Computed values

MACE-MPA-0 (machine-learned potential) run on ZrTaSnSe5S, sheet finished: ΔE_mix vs. isostructural 2D ZrTaSnS6 and 2D ZrTaSnSe6 = -2.857 meV/atom